We ran r2SCAN+rVV10 on Ta<sub>2</sub>Ni(101) on top of PtGe<sub>2</sub>(010) and found that its work of separation W<sub>sep</sub> is 3.97 J/m², its shortest interatomic distance across the interface is 2.32 Å and its work function difference (Ta<sub>2</sub>Ni minus PtGe<sub>2</sub>) is -0.258 eV.
When hexagonal MoTe<sub>2</sub>(0001) on top of MgAl<sub>2</sub>Se<sub>4</sub>(0001) is calculated with r2SCAN+rVV10, the work of separation W<sub>sep</sub> is 0.244 J/m², the shortest interatomic distance across the interface is 3.77 Å and the interfacial dipole energy is 0.0541 eV.
We ran r2SCAN+rVV10 on Sb<sub>2</sub>Te<sub>2</sub>Se(0001) on top of hexagonal MoS<sub>2</sub>(0001) and found that its work of separation W<sub>sep</sub> is 0.282 J/m², its shortest interatomic distance across the interface is 3.58 Å and its interfacial dipole energy is -0.126 eV.
We ran r2SCAN+rVV10 on CdO(100) on top of SnO<sub>2</sub>(110) and found that its work of separation W<sub>sep</sub> is 1.57 J/m², its shortest interatomic distance across the interface is 2.08 Å and its interfacial dipole energy is -3.14 eV.
We ran r2SCAN+rVV10 on Pm-3m CuAu3(100) on P63mc BeO(10-10) (remark: this method failed a lab check: work of separation) and found that its work of separation W<sub>sep</sub> is 0.925 J/m².
We ran r2SCAN+rVV10 on LaSe(100) on top of Ba<sub>2</sub>OTe(001) (remark: this method failed a lab check: work of separation) and found that its work of separation W<sub>sep</sub> is 0.459 J/m².
We ran r2SCAN+rVV10 on NdTe(100) on top of V<sub>2</sub>AlC(10-10) and found that its work of separation W<sub>sep</sub> is 1.19 J/m², its shortest interatomic distance across the interface is 2.50 Å and its work function difference (NdTe minus V<sub>2</sub>AlC) is -0.847 eV.
We ran r2SCAN+rVV10 on I-42d CuGaS2(110) on Fm-3m BaF2(110) and found that its work of separation W<sub>sep</sub> is 0.473 J/m², its shortest interatomic distance across the interface is 1.82 Å and its interfacial dipole energy is 1.77 eV.